Computed values

According to AK13, tetragonal Ba2Sr2As2O [I4/mmm, No. 139] has a mh* (harmonic average over directions) of 0.478 m_0.

At the MACE-MPA-0 (machine-learned potential) level, tetragonal AuAgIn4 [P4/mmm, No. 123] shows a highest Γ-point phonon frequency of the simulation cell of 133.9 1/cm.

At the GGA-PBEsol level, rhombohedral In3B2NAs4 [R3m, No. 160] (remark: without LO-TO splitting) shows an ω_max(Γ) of 610 1/cm.

According to HSE06+D3(BJ), orthorhombic C4N6 [Cmce, No. 64] (at a pressure of 2 GPa) has a calculated direct band gap of 2.888 eV.